{"formula": "heavily doped SiGe (F-43m) with 3.12% substitution of Si by Al ([Al] = 7.3×10²⁰ cm⁻³)", "case": "ordered alloy supercell, periodic charge-neutral doping, pristine r2SCAN lattice constants, SOC not included", "xc": "HSE06 on r2SCAN geometries", "remark": "this method missed its lab check", "computed bandgap shift of the undoped host with the same number of holes and a uniform compensating background [eV]": -0.006, "Drude effective mass of the pure host with as many valence-band holes on a homogeneous negative background [mₑ]": 0.321, "bare plasma frequency ω_p of the pristine host at equal hole density in a uniform neutralising background [eV]": 1.77}
{"formula": "3C-SiC (space group F-43m) with 0.926% of the Si atoms replaced by Al (4.5×10²⁰ cm⁻³)", "case": "neutral dopants on a regular lattice, r2SCAN cell of the dopant-free crystal, SOC off", "xc": "r2SCAN meta-GGA", "remark": "the same calculation in HSE06 missed its lab check", "computed bandgap shift of the undoped host with the same number of holes and a uniform compensating background [eV]": 0.011, "Drude effective mass of the pure host with as many valence-band holes on a homogeneous negative background [mₑ]": 0.683, "bare plasma frequency ω_p of the pristine host at equal hole density in a uniform neutralising background [eV]": 0.951}